Simulation summary

We ran HSE06 on C$_{12}$H$_{12}$F$_4$O$_8$Zn(1 0 1) surface in P$\bar{1}$ (outermost layer H (out of HF), subsurface H, half a layer of H$_2$C$_2$O$_2$, F (out of HF) and H$_2$CF, from the bulk band edges) and found that its E$_{vac}$ − E$_{VBM}$ is 6.44 eV.
We ran HSE06 on CsH$_3$P$_2$O$_6$(1 1 0) surface in P$\bar{1}$ (outermost layer P, subsurface CsO, from the bulk band edges) and found that its E$_{vac}$ − E$_{VBM}$ is 6.92 eV.
We ran r2SCAN+rVV10 on PbVO$_3$Cl(1 0 1) surface in Pnma (outermost layer Cl, subsurface Pb, Cl, O and Pb, from the bulk band edges) and found that its E$_{vac}$ − E$_{VBM}$ is 7.64 eV.
When Mg$_3$Nb$_6$O$_{11}$(0001) surface in P$\bar{3}$m1 (outermost layer Mg, subsurface 3 O, from the bulk band edges) is calculated with r2SCAN, the E$_{vac}$ − E$_{VBM}$ is 3.48 eV.
When HgZnSe$_2$(1 1 0) surface in Pna2$_1$ (outermost layer Hg, subsurface Se, from the bulk band edges) is calculated with HSE06, the E$_{vac}$ − E$_{VBM}$ is 5.97 eV.
We ran r2SCAN on Sr$_2$MgH$_6$(10$\bar{1}$0) surface in P$\bar{3}$m1 (outermost layer H, subsurface Sr, from the bulk band edges) and found that its E$_{vac}$ − E$_{VBM}$ is 3.22 eV.
We ran HSE06 on LiCa$_4$B$_3$N$_6$(1 0 0) surface in Im$\bar{3}$m (outermost layer half a layer of Ca, subsurface N, from the bulk band edges) and found that its E$_{vac}$ − E$_{VBM}$ is 2.68 eV.
We ran r2SCAN+rVV10 on the (210) surface of Ga4Sb3As in P-43m (ending in Ga over SbAs, from the bulk band edges) and found that its E$_{vac}$ − E$_{VBM}$ is 4.59 eV.
We ran HSE06 on CaCrO$_3$(0 1 0) surface in Pnma (outermost layer CaO, subsurface O, from the bulk band edges) and found that its E$_{vac}$ − E$_{VBM}$ is 4.54 eV.
When SrRu$_2$O$_6$(0001) surface in P$\bar{3}$1m (outermost layer half a layer of Sr, subsurface 3 O, from the bulk band edges) is calculated with r2SCAN, the E$_{vac}$ − E$_{VBM}$ is 3.68 eV.
When the (11-20) surface of Na2OsO4 in P-62m (ending in Na3O2 over O, from the bulk band edges) is calculated with r2SCAN, the E$_{vac}$ − E$_{VBM}$ is 3.91 eV.
When In$_2$Se$_2$S(1 0 1) surface in I4$_1$md (outermost layer half a layer of In, subsurface 3 Se, from the bulk band edges) is calculated with r2SCAN+rVV10, the E$_{vac}$ − E$_{VBM}$ is 5.50 eV.
We ran r2SCAN on the (001) surface of Ca3Ga2O6 in I4/mmm (ending in O over Ca, from the bulk band edges) and found that its E$_{vac}$ − E$_{VBM}$ is 4.87 eV.
We ran HSE06 on Pr$_2$TiO$_5$(1 1 0) surface in Pnma (outermost layer half a layer of O, subsurface Pr, Pr, Ti, 3 O, 3 O, Ti, Pr, Pr, 4 O and Pr, from the bulk band edges) (remark: 4f levels left out) and found that its E$_{vac}$ − E$_{VBM}$ is 6.54 eV.
When Cs$_3$LaBr$_6$(1 0 0) surface in C2/c (outermost layer 0.5 Cs (out of 2 Cs), subsurface 3 Br, Cs, La, Cs, 3 Br, 2 Cs and 2 Br, from the bulk band edges) is calculated with r2SCAN+rVV10, the E$_{vac}$ − E$_{VBM}$ is 5.24 eV.
We ran HSE06 on the (10-11) surface of CaAl2Ge2O8 in P-3 (ending in O over Al, from the bulk band edges) and found that its E$_{vac}$ − E$_{VBM}$ is 8.96 eV.